Computed values

| formula | symmetry | method | refractive index along c* at a wavelength of 589 nm | b-axis refractive index at 589 nm | refractive index n along [100] at λ = 589 nm | experimental value |
|---|---|---|---|---|---|---|
| arsenic trioxide | C2 | r2SCAN+rVV10 shifted to the HSE06 gap | 1.85 | 1.97 | 1.97 | As2O3 (phase not stated): refractive index = 1.755 (at 589 nm, cation coordination 3, mean if anisotropic) |